According to a mean-field microkinetic model on RPBE//rev-vdW-DF2 (worse than guessing on published processes), thermal ALD of WSi₂ on Si-terminated tetragonal WSi₂(112) using WF₆, SiHCl₃ and H₂ in sequence (doses: 10 Pa for 2 s then 100 Pa for 10 s then 100 Pa for 10 s, with 5 s purges) (remark: this model missed its lab check; some by-products' volatility is assumed; saturation is unsure, as dense layers rebuild the surface; no growth of WSi2; that may be false, as this functional puts deposition too far uphill; not yet steady) has a net Si growth per cycle (100 °C) of 0.00 atoms/nm², a net W growth per cycle (100 °C) of 0.00 atoms/nm², a net Si growth per cycle (200 °C) of -0.013 atoms/nm², a net W growth per cycle (200 °C) of 0.00 atoms/nm², a net Si growth per cycle (300 °C) of -0.12 atoms/nm² and a net W growth per cycle (300 °C) of 0.042 atoms/nm².
According to a mean-field microkinetic model on r2SCAN+rVV10//rev-vdW-DF2 (worse than guessing on published processes), the three-pulse thermal ALD process for TaSi₂ with Ta(CH₃O)₅ first, SiCl₄ second and H₂ third on Si-terminated TaSi₂(101̄2) (doses: 10 Pa for 2 s then 100 Pa for 10 s then 100 Pa for 10 s, with 5 s purges) (remark: this model missed its lab check; growth from the precursor alone may be false; the model has no sink for the precursor's carbon, so any that stays limits growth; saturation is unsure, as dense layers rebuild the surface; no growth of TaSi2, with solid SiO2 favoured; that may be false, as this functional puts deposition too far uphill; not yet steady) has a net Si growth per cycle (400 °C) of 0.021 atoms/nm² and a net Ta growth per cycle (400 °C) of 0.011 atoms/nm².
According to a mean-field microkinetic model on optB88-vdW//rev-vdW-DF2 (worse than guessing on published processes), the TiCl₄/SiCl₄/H₂ thermal ALD process for TiSi₂ on Si-terminated C54 TiSi₂(111) (doses: 10 Pa for 2 s then 100 Pa for 10 s then 100 Pa for 10 s, with 5 s purges) (remark: this model missed its lab check; saturation is unsure, as dense layers rebuild the surface; no growth of TiSi2, with solid TiCl3 favoured; that may be false, as this functional puts deposition too far uphill) has a net Si growth per cycle (100 °C) of -0.22 atoms/nm² and a net Ti growth per cycle (100 °C) of -0.11 atoms/nm².